First-principles data

When a 3-atom Ti cluster on bare rutile TiO2(110) (lowest heaped or upright form) is calculated with r²SCAN+rVV10 (remark: depends on the slab's thickness), the shortest Ti-Ti distance within the cluster is 2.62 Å, the shortest distance to a surface O atom is 1.83 Å, the net Bader charge on the cluster is 2.82 e, the net Hirshfeld spin moment on the cluster is 2.3 μB and the adhesion energy against the free cluster frozen in this shape (positive if bound) is 9.95 eV.